MgVO3 (Cmcm, orthorhombic), Bi_V, sublattice concentration 1/8 by r2SCAN -> total spin moment per cell 6 μB, largest local spin magnetic moment μ_spin 0.809 μB
tetragonal AgGaS2, Zr_Ga, dopant: Zr, 25% by LAK -> total spin moment per cell 1 μB, largest local spin magnetic moment μ_spin 0.595 μB
MnGaAlO4 (Cmcm, orthorhombic), Al_Ga×, 28-site supercell by r2SCAN (remark: not the ground state) -> total spin moment per cell 20 μB, largest local spin magnetic moment μ_spin 4.441 μB
Zn3Mo2O9 (P21/m, monoclinic), P_O (site 5 of 7), sublattice concentration 1/36 by PBEsol -> total spin moment per cell 1 μB, largest local spin magnetic moment μ_spin 0.398 μB
CuGaSiO4 (I212121), Sb substituting for Si, 1 in 4 by PBEsol+SOC -> total spin moment per cell 0.990 μB, largest local spin magnetic moment μ_spin 0.346 μB, magnitude of the largest atomic orbital magnetic moment 0.037 μB
monoclinic AlNbO4, Re_Nb, sublattice concentration 1/6 by revTPSS -> total spin moment per cell 2 μB, largest local spin magnetic moment μ_spin 1.412 μB
Cd2GeSiP4 (I-4, tetragonal), Sn_P, sublattice concentration 1/20 by SOGGA (remark: doubtful: the moment doesn't fit the electron count, so bands are partly filled on this k-mesh) -> total spin moment per cell 0.749 μB, largest local spin magnetic moment μ_spin 0.162 μB
BaBAsO5 (P3121, trigonal), B_i×, 24-site supercell by revTPSS -> total spin moment per cell 1 μB, largest local spin magnetic moment μ_spin 0.276 μB
Ba3W2O9 (R-3m), Sc substituting for Ba (site 2 of 2), 1 in 6 by PBEsol (remark: doubtful) -> total spin moment per cell 0.495 μB, largest local spin magnetic moment μ_spin 0.112 μB
chalcopyrite CuBS2, Au_B, sublattice concentration 1/8 by TPSSh (remark: doubtful) -> total spin moment per cell 0.250 μB, largest local spin magnetic moment μ_spin 0.039 μB
BaPdCl4 (Pbcn), Sb substituting for Pd, 1 in 4 by PBEsol+SOC -> total spin moment per cell 1.004 μB, largest local spin magnetic moment μ_spin 0.586 μB, magnitude of the largest atomic orbital magnetic moment 0.157 μB
SrPuO$_{4}$ (R$\bar{3}$m, No. 166), Pu-site Nb, 1-in-4 replacement by r2SCAN -> total spin moment per cell 5 μB, largest local spin magnetic moment μ_spin 2.573 μB